α-cristobalite SiO2(101) surface with 4.9 single silanol groups per nm², C atom (in C6H14O3V; bonded to 3 H and C; one of 4 alike) of the adsorbed product of the step O-H* + VO(OiPr)3 → O-VO(OiPr)2* + iPrOH, surface concentration Γ = 0.61 nm⁻²
functional: r2SCAN ΔSCF on r2SCAN+rVV10 geometries
remark: its lab check passed, but had no case like this; the product may have lower forms
core-level C 1s binding energy (from the vacuum level of the adsorbate-free surface, calibrated to one measured line): 290.52 eV